Within r2SCAN meta-GGA, V6NiSi (Pm-3) is found to have a log moment slope with log volume of 1.38 and a hydrostatic bulk modulus of 206 GPa. Within r2SCAN meta-GGA, Ta2VFe3 (P6_3/mmc) is found to have a log moment slope with log volume of 1.39 and a hydrostatic bulk modulus of 203 GPa. Within r2SCAN meta-GGA, Y2Co2Al (C2/c) is found to have a log moment slope with log volume of 4.13 and a hydrostatic bulk modulus of 80.9 GPa. Within r2SCAN meta-GGA, Bi12ZnO20 (I23) is found to have a log moment slope with log volume of 8.56 and a hydrostatic bulk modulus of 65.6 GPa. SrCuMnTe3 (P21/m) was studied in r2SCAN+rVV10, where its log moment slope with log volume equals 0.20 and its hydrostatic bulk modulus equals 36.0 GPa. Sc2Fe3Co (R-3m) was studied in r2SCAN meta-GGA, where its log moment slope with log volume equals 0.83 and its hydrostatic bulk modulus equals 128 GPa. Within r2SCAN meta-GGA, Fe3Pd4Cu (P4/mmm) is found to have a log moment slope with log volume of 0.26 and a hydrostatic bulk modulus of 178 GPa. Within r2SCAN meta-GGA, La2PdO5 (I4/m) is found to have a log moment slope with log volume of 0.08 and a hydrostatic bulk modulus of 125 GPa. Within r2SCAN meta-GGA, MnNiPtCu (F-43m) is found to have a log moment slope with log volume of 0.50 and a hydrostatic bulk modulus of 175 GPa. Within r2SCAN meta-GGA, La2Ni5Ga4 (Fmmm) is found to have a log moment slope with log volume of 6.91 and a hydrostatic bulk modulus of 103 GPa. Within r2SCAN meta-GGA, Sc8CoAl3 (P63mc) is found to have a log moment slope with log volume of 6.26 and a hydrostatic bulk modulus of 71.1 GPa. Within r2SCAN meta-GGA, Sc6Hf2Zr (P-6m2) is found to have a log moment slope with log volume of -0.35 and a hydrostatic bulk modulus of 67.6 GPa.